Computed values

We ran DFT (PBEsol) on MnGa<sub>2</sub>Al<sub>6</sub> (space group P-62m, No. 189) (under uniaxial strain of +1% in the [0001] direction) and found that its density of states within about 0.2 eV of the Fermi energy is 0.349 states/eV per atom, its elastic strain energy is 0.542 meV per atom and its σ (uniaxial, tension positive) is 1.078 GPa.

When TiV<sub>2</sub>NiSi<sub>2</sub> (space group R-3m, No. 166) (-3% (0001) biaxial strain) is calculated with DFT (PBEsol) (remark: doubtful: the average over energy may be far from the value at the Fermi level itself, and can even change the other way), the density of states within about 0.2 eV of the Fermi energy is 1.053 states/eV per atom.

We ran HSE03 on Sr<sub>2</sub>Ni<sub>6</sub>Sn (space group C2/m, No. 12) (under uniaxial strain of -1% in the [100] direction) and found that its density of states within about 0.2 eV of the Fermi energy is 0.344 states/eV per atom, its elastic strain energy is 0.148 meV per atom and its σ (uniaxial, tension positive) is -0.456 GPa.

We ran HSEsol on AgAuNiSn (space group P3m1, No. 156) and found that its density of states within about 0.2 eV of the Fermi energy is 0.248 states/eV per atom and its mean Fermi velocity ⟨v<sub>F</sub>⟩ is 5.871 10⁵ m/s.

When Pb<sub>3</sub>HgTe<sub>4</sub> (space group P4/mmm, No. 123) is calculated with r2SCAN meta-GGA, the density of states within about 0.2 eV of the Fermi energy is 0.363 states/eV per atom.

When Sc4Sn3Ge (space group Pmm2) (-3% uniaxial strain along [001]) is calculated with DFT (PBEsol), the density of states within about 0.2 eV of the Fermi energy is 0.585 states/eV per atom, the elastic strain energy is 11.79 meV per atom and the σ (uniaxial, tension positive) is -5.714 GPa.

When Pu4SeS3 (space group Pm-3m) (+2.4% biaxial strain in the (001) plane, other dimensions held) is calculated with r2SCAN meta-GGA, the density of states within about 0.2 eV of the Fermi energy is 2.010 states/eV per atom, the near-E<sub>F</sub> spin polarization is 89.01 %, the largest single-site spin moment (m<sub>max</sub>) is 5.559 μB, the elastic strain energy is -27.70 meV per atom and the average in-plane normal stress (+ tensile, − compressive) is 3.881 GPa.

We ran AM05 on WInO<sub>4</sub> (space group Cmmm, No. 65) (under uniaxial strain of +1% in the [010] direction) and found that its density of states within about 0.2 eV of the Fermi energy is 0.214 states/eV per atom.

We ran DFT (PBEsol) on WAs (space group P4/nmm, No. 129) and found that its density of states within about 0.2 eV of the Fermi energy is 0.446 states/eV per atom, its mean Fermi velocity ⟨v<sub>F</sub>⟩ is 6.431 10⁵ m/s, its ν (Hill average) is 0.277, its polycrystalline longitudinal elastic wave velocity v<sub>l</sub> is 4.992 km/s, its polycrystalline transverse sound velocity is 2.774 km/s and its elastic Debye temperature θ<sub>D</sub> is 369.3 K.

We ran DFT (PBEsol) on Sc<sub>6</sub>Ga<sub>2</sub>N (space group Fm-3m, No. 225) and found that its density of states within about 0.2 eV of the Fermi energy is 0.817 states/eV per atom, its Hill shear modulus is 58.80 GPa, its polycrystalline Young's modulus (Hill) is 143.5 GPa, its C<sub>11</sub> is 148.5 GPa, its C<sub>12</sub> is 54.05 GPa and its C<sub>44</sub> is 68.10 GPa.

We ran DFT-LDA on Ag<sub>3</sub>Cu<sub>5</sub> (space group P2/m, No. 10) (remark: doubtful: the k-mesh, or the interpolation on it, may be too coarse) and found that its density of states within about 0.2 eV of the Fermi energy is 0.296 states/eV per atom.

When PtPdGe2 (space group Pmn21) (+1.5% biaxial strain in the (001) plane, other dimensions held) is calculated with HLE17, the density of states within about 0.2 eV of the Fermi energy is 0.296 states/eV per atom.

When V2Sn (space group I4/mmm) (+4.5% biaxial strain in the (001) plane) is calculated with DFT (PBEsol), the density of states within about 0.2 eV of the Fermi energy is 0.618 states/eV per atom, the mean Fermi velocity ⟨v<sub>F</sub>⟩ is 3.051 10⁵ m/s, the elastic strain energy is 45.78 meV per atom and the average in-plane normal stress (+ tensile, − compressive) is 9.905 GPa.

When BaNiPdP<sub>4</sub> (space group I-4m2, No. 119) (under uniaxial strain of -1.5% in the [100] direction) is calculated with MS0, the density of states within about 0.2 eV of the Fermi energy is 0.311 states/eV per atom.

We ran DFT-LDA on AlMoN<sub>2</sub> (space group Pmma, No. 51) (constrained to the VMoN<sub>2</sub> lattice) and found that its density of states within about 0.2 eV of the Fermi energy is 0.394 states/eV per atom.

When Sc<sub>3</sub>Ga (space group I4/mmm, No. 139) is calculated with DFT-LDA, the density of states within about 0.2 eV of the Fermi energy is 1.170 states/eV per atom and the mean Fermi velocity ⟨v<sub>F</sub>⟩ is 1.630 10⁵ m/s.

When MnNiGe (space group P63/mmc) is calculated with r2SCAN-L, the density of states within about 0.2 eV of the Fermi energy is 0.646 states/eV per atom, the near-E<sub>F</sub> spin polarization is -18.56 % and the largest single-site spin moment (m<sub>max</sub>) is 2.943 μB.

We ran DFT (PBEsol) on HfTi<sub>2</sub>C<sub>2</sub> (space group P3m1, No. 156) (at p = 5 GPa) and found that its density of states within about 0.2 eV of the Fermi energy is 0.359 states/eV per atom.

We ran r2SCAN meta-GGA on BaSrAu<sub>3</sub>Pb<sub>4</sub>As (space group Pmm2, No. 25) and found that its density of states within about 0.2 eV of the Fermi energy is 0.476 states/eV per atom.

We ran TPSS on W<sub>2</sub>Au (space group I4/mmm, No. 139) and found that its density of states within about 0.2 eV of the Fermi energy is 0.671 states/eV per atom and its mean Fermi velocity ⟨v<sub>F</sub>⟩ is 5.288 10⁵ m/s.

We ran HSEsol on ScAg<sub>5</sub> (space group C2/m, No. 12) (+2% (010) biaxial strain) and found that its density of states within about 0.2 eV of the Fermi energy is 0.388 states/eV per atom and its average in-plane normal stress (+ tensile, − compressive) is 1.016 GPa.

When TaPd<sub>5</sub>Zn<sub>4</sub> (space group P4/mmm, No. 123) is calculated with PBEsol+SOC, the density of states within about 0.2 eV of the Fermi energy is 0.337 states/eV per atom.

We ran revTPSS on Ca<sub>2</sub>TaO<sub>3</sub> (space group Immm, No. 71) (at p = 4 GPa) and found that its density of states within about 0.2 eV of the Fermi energy is 0.383 states/eV per atom.

We ran OFR2 on Pb<sub>2</sub>SnZnTe<sub>4</sub> (space group R-3m, No. 166) and found that its density of states within about 0.2 eV of the Fermi energy is 0.055 states/eV per atom.

We ran MS1 on TiIr<sub>2</sub>Ga (space group I4/mmm, No. 139) (-3% axial strain along [001] at fixed cross-section) and found that its density of states within about 0.2 eV of the Fermi energy is 0.232 states/eV per atom and its mean Fermi velocity ⟨v<sub>F</sub>⟩ is 7.324 10⁵ m/s.

We ran r2SCAN meta-GGA on Li2InMnSe4 (space group P2/m, monoclinic) and found that its density of states within about 0.2 eV of the Fermi energy is 0.232 states/eV per atom, its near-E<sub>F</sub> spin polarization is 99.99 % and its largest single-site spin moment (m<sub>max</sub>) is 4.070 μB.

When MnP-type PdGe (space group Pnma, No. 62) (at p = 7.5 GPa) is calculated with DFT (PBEsol), the density of states within about 0.2 eV of the Fermi energy is 0.227 states/eV per atom.

We ran SOGGA on Fe2NiZnP (space group P4/mmm) (remark: not the ground state) and found that its density of states within about 0.2 eV of the Fermi energy is 0.811 states/eV per atom, its near-E<sub>F</sub> spin polarization is -51.23 %, its Hill shear modulus is 33.08 GPa, its polycrystalline Young's modulus (Hill) is 91.54 GPa, its C<sub>11</sub> is 335.6 GPa and its C<sub>12</sub> is 14.67 GPa.

When NiGe<sub>2</sub>SeTe<sub>2</sub> (space group I4/mmm, No. 139) is calculated with r2SCAN+rVV10 (remark: not the ground state; doubtful), the density of states within about 0.2 eV of the Fermi energy is 0.528 states/eV per atom.

We ran DFT (PBEsol) on MgAg<sub>2</sub>Cd (space group P4/mmm, No. 123) and found that its density of states within about 0.2 eV of the Fermi energy is 0.269 states/eV per atom.

We ran HSE06 hybrid DFT on ZnSnBi2 (space group Pmmn) (-2% uniaxial strain along [001]) and found that its density of states within about 0.2 eV of the Fermi energy is 0.378 states/eV per atom.

When VCoGe2 (space group P4/nmm) (+1% biaxial strain in the (001) plane) is calculated with r2SCAN+SOC, the density of states within about 0.2 eV of the Fermi energy is 0.709 states/eV per atom.